{"compound": "Ti2TaPd8", "space_group": "C2/m", "method": "r²SCAN", "states at Fermi level with spin-orbit coupling [per eV per atom]": 0.47}
{"compound": "monoclinic Sr2CdTeO6", "space_group": "No. 14", "method": "r²SCAN", "distance to the next valence band [eV]": 0.00}